- CrMnCa2O6 in P-1, no. 2: r2SCAN+U and HSE06 highest polar longitudinal frequency 804 cm-1
- CuNa2KO2 in I4mm, no. 107: DFT (r2SCAN) highest polar longitudinal frequency 712 cm-1
- copper(II) fluorosulfate in P-1, no. 2: r2SCAN+rVV10 and HSE06 highest polar longitudinal frequency 1371 cm-1
- CaMn4O6 in P21: r2SCAN+U and HSE06 highest polar longitudinal frequency 715 cm-1